With r²SCAN on HSE06 geometries, we obtain for a lattice vacancy complexed with Li at an interstitial site in Si (elemental silicon) (charge +1, spin 1, about C3v symmetry, nucleus: Li with 3 Si at 2.48 to 2.49 Å, part of the defect, 2.48 Å from the atom with the most spin) a ⁷Li Fermi contact coupling A_iso of 12.5 MHz, a dipolar HFCC A_dip of ⁷Li (A∥ = A_iso + 2A_dip) of -2.54 MHz, an e²qQ/h for ⁷Li of -0.12 MHz and a N↑ − N↓ in the atom's Voronoi cell of 0.288 electrons.
Calculations on Br trapped at a vacancy of N in TaN [P-62m] with r²SCAN (remark: not checked against measurements; the small cell strains the interstitial, raising its energy) yield a log₁₀(N_vac/N_host) for a trapped Br fraction of 0.5 at T = 100 °C of -48.5, a log₁₀(N_vac/N_host) for a trapped Br fraction of 0.5 at T = 400 °C of -26.8 and a log₁₀(N_vac/N_host) for a trapped Br fraction of 0.5 at T = 800 °C of -16.8.
With r²SCAN-D4//rev-vdW-DF2, we obtain for solid Ba(thd)2(thf)4 (molecular crystal, sp. gr. C2/c, Z(primitive) = 2) (remark: the same calculation in rev-vdW-DF2 missed its lab check on differences between like compounds) a static energy of sublimation ΔE_sub, phonons and molecular vibrations excluded of 171.2 kJ mol⁻¹, a latent heat of sublimation at 298 K, estimated by subtracting 2RT from the static energy of 166.2 kJ mol⁻¹ and a D4 London dispersion contribution to the sublimation energy (no vibrations) of 123.5 kJ mol⁻¹.
Calculations on an In atom (bonded to 6 O; 3.85 Å from the defect) at an O vacancy holding one H (charge -1; as H on metal; the missing O was bonded to 4 In; nearest metals In at 2.2 Å, In at 2.3 Å, In at 2.5 Å, In at 2.6 Å and Ga at 3.5 Å) in amorphous mixed oxide of indium, gallium and zinc in the atomic proportions 3:1:1 with r²SCAN (remark: not checked against measurements; a learned potential made the glass; it may ionize in a larger cell; metals trap two of the electrons, and in HSE06 such forms are almost never as stable as charge +1; without the cell's charged background, about 0.2 eV higher per unit of positive charge; with the core hole its sign may differ) yield an initial-state contribution to the In 1s binding energy shift from the average over In atoms in the defect-free film of 0.03 eV and an In 1s binding energy shift in the initial-state approximation, relative to the same atom without the defect of 0.05 eV.
Calculations on tetragonal (P42/nmc) HfO2 with Sc on 3.12% of the cation sites and P on 3.12% of the cation sites (stress-free, one quasi-random Hf30ScPO64 cell) with r²SCAN+rVV10 (remark: not checked against measurements; the cell is held, and may deform if free) yield a one third of the trace of the optical dielectric tensor of 4.69.
With PBEsol ΔSCF on r²SCAN+rVV10 geometries, we obtain for a Ti atom (in Cl2Ti; bonded to 2 Cl, and to N of the surface) of the adsorbed product of the step TiCl3* → TiCl2* + Cl* (earlier: TiCl4 dissociates at its bond to Cl) on clean (100)-oriented TiN surface (at a coverage of 0.86/nm²) (remark: not checked against measurements; the product may have lower forms; less sure for a transition metal in a compound) a shift in Ti 2p3/2 core ionisation energy (binding energy plus adsorbate-free surface work function) relative to titanium attached to 4 Cl in TiCl4 gas of -7.43 eV.
Calculations on aqueous Ti-O scission with H2O2 as the etching species (no O-O cleavage, Ti(OH)2F-OTi(OH)3 cluster for TiO2) (3 additional explicit waters, etchant concentration 1 mol/L, via initial coordination of the entering group to the metal) with ωB97M-V/SMD//B3LYP-D4 (remark: this method missed its lab check; the metal has fewer neighbors than in many solids, so may react far more easily than its film; the metal may hold too few waters; ωB97M-V's barriers on metals are below measured ones; forms with a further bridge, which can be much lower, were left out) yield an activation free energy at 25 °C (largest rise from the reactants or any earlier minimum) of 49.3 kJ mol⁻¹ and a log10 of the pseudo-first-order Eyring rate constant per bond in s⁻¹ at 25 °C and 1 mol/L etchant of 4.2.
With r²SCAN+rVV10//rev-vdW-DF2, we obtain for the reaction SiH3N(CH3)2* → N(CH3)2* + SiH3* on Si-terminated IrSi(011) (axes b < a < c) precovered with 19.1 Ir per nm² (1.57 nm² cell) (remark: the same calculation in rev-vdW-DF2 missed its lab check on clean surfaces' barriers; it may split as it lands; only an estimate, as no saddle converged; a reactant or product has no intact minimum; further bonds break past the saddle) an Ea from the adsorbed reactant of 0.01 eV.
Calculations on Be at the Ga position complexed with a vacant N site in GaN (gallium(III) nitride) (overall spin moment 0 μB when the defect charge is +2, 1 μB when it is +1) with HISS (remark: one charge is never the lowest (negative U); such values missed their lab check) yield a vertical emission energy for recombination of a conduction band electron with the defect in charge state +2 of 1.38 eV, a vertical electron photoionization energy of the defect in charge state +1 of 3.51 eV, a vertical photoluminescence energy for hole capture at charge +1 of 0.55 eV and an E_opt (vertical), hole photoionization to the valence band from charge +2 of 2.68 eV.
With r²SCAN+rVV10, we obtain for the reaction La-O + HBr → La-Br + H-O of one molecule with one La-O bond in La2Si2O7 glass (representative site with a 2.52 Å La–O bond, target La bound to 8 O, leaving O bound to 1 Si and 3 La inclined at 96°, 113° and 125° to the bond, pristine site without the molecule) (remark: a learned potential made the glass) a QTAIM charge of the attacked La center of 2.25 e and a QTAIM charge of the leaving O atom of -1.56 e.
Calculations on an O atom (bonded to 2 Ga and 1 Zn; 2.58 Å from the defect) at an O vacancy holding two H (charge +2; as one H on metal and a hydroxyl; the missing O was bonded to 2 Ga and 1 Zn; nearest metals Ga at 1.8 Å, Ga at 2.1 Å, Zn at 2.5 Å, Ga at 2.9 Å and Ga at 3.1 Å) in amorphous gallium-zinc oxide (5:1 Ga:Zn) with LAK on r²SCAN geometries (remark: such values missed their lab check; a learned potential made the glass) yield a nuclear quadrupole coupling constant C_Q of ¹⁷O of 3.05 MHz.
With PW6B95-D3(BJ)//ωB97X-D3(BJ), we obtain for the gas-phase protolysis SiH(CH3)3 + CH3SH → Si(CH3)3(SCH3) + H2 (remark: the same calculation in ωB97M-V missed its lab check on activation energies) an enthalpic barrier at 298 K from infinitely separated reactants along the singlet reaction path of 176.0 kJ mol⁻¹.
Calculations on interstitial H close to the interfaces between SiO2 and both polar basal faces of 4H-SiC (model 3) (interface 1, 4H-SiC(0001) (Si face) against a-SiO2, site 1.2 Å into the SiO2, nearest neighbours 1 C for charge +1 and 1 Si for charge -1) with HSE06 (remark: one site in one model; this method missed its lab check) yield an isotropic hyperfine coupling constant A_iso of the 29Si nucleus with the most spin density, charge state 0 of -645.6 MHz.
Calculations on a Si atom (in F3Si; bonded to 3 F, and to O of the surface) of reacted SiF4 (split into F3Si (on O and Ti) and F (on Ti)) on pristine (101) facet of anatase TiO2 (at a coverage of 0.86/nm²) with r²SCAN ΔSCF on r²SCAN+rVV10 geometries (remark: its lab check passed, but had no case like this; other products may be lower) yield an EB(Si 2p3/2) (adsorbate-free surface E_vac = 0, calibrated to one experimental line) of 109.46 eV.
Calculations on a substitutional O impurity in diamond (carbon) (overall spin moment 0 μB when the defect charge is 0, 1 μB when it is -1) with HSE06 (remark: the spin is unsure; may be a broken-symmetry spin state; such energies were too low in their lab check) yield a vertical emission energy for recombination of a conduction band electron with the defect in charge state 0 of 1.06 eV, a vertical electron photoionization energy of the defect in charge state -1 of 1.35 eV, a vertical photoluminescence energy for hole capture at charge -1 of 3.95 eV and an E_opt (vertical), hole photoionization to the valence band from charge 0 of 4.23 eV.
With B3LYP-D4/C-PCM, we obtain for the aqueous In(OH)2(H2O)-PH2 + HF reaction (In–P cleavage, InP cluster model) (4 additional explicit waters, etchant concentration 1 mol/L, via initial coordination of the entering group to the metal) (remark: this method missed its lab check; the metal has fewer neighbors than in many solids, so may react far more easily than its film; the metal may hold too few waters; ωB97M-V's barriers on metals are below measured ones) a ΔG at 25 °C from the lower to the upper of the two points defining the ωB97M-V barrier of 78.0 kJ mol⁻¹.